Calculated properties

amorphous Al2O3 with 7.2 OH per nm², MoOCl4 adsorbed on a full inhibitor layer of ethanol (bound by EtOH + OH* → C2H5O* + H2O; 5.4 per nm²), 1.11 nm² cell by rev-vdW-DF2//r²SCAN+rVV10 (remark: not checked against measurements; one patch of a glass that a learned potential made; the slab has a lower form) -> adsorption energy for molecular (undissociated) adsorption, negative if favourable -0.49 eV